RbHS [R3m], at 3 GPa
functional: LDA
remark: doubtful: it includes the strain energy of another functional's geometry
relative enthalpy ΔH vs. the Cmcm polymorph: 18.78 meV atom⁻¹